First-principles data

compound, space group, case, method, remark, result
V2O5, Pnma, "Va_O center, 4c lattice site at (0.29, 0.25, 0.88) in reduced coordinates", r2SCAN+rVV10 with HSE06 band edges, further charges may be stable, zero-phonon line energy E_ZPL for capture of a hole by the defect with charge +1 2.68 eV; E_rel (h⁺ capture at q = +1) 0.49 eV; average phonon energy for hole capture in charge state +1 91 meV; lower-bound Huang-Rhys factor for capture of a hole by the defect with charge +1 5.3; classical barrier for nonradiative hole capture in charge state +1 2.48 eV; PL band maximum ħω_max for radiative capture of a VBM hole in charge state +1 2.19 eV
MgZn3S4, P-43m, Zn vacancy, r2SCAN with HSE06 band edges, further charges may be stable, ZPL position for electron capture by a center of charge -1 2.01 eV; reorganization energy for electron capture by the q = -1 defect 0.49 eV; avg. phonon energy (e⁻ capture at q = -1) 28 meV; lower bound to the Huang-Rhys S factor for electron capture at a centre in charge state -1 17.3; classical barrier height Eb for radiationless electron capture at defect charge -1 1.16 eV; emission maximum assuming radiative electron capture by a center of charge -1 1.51 eV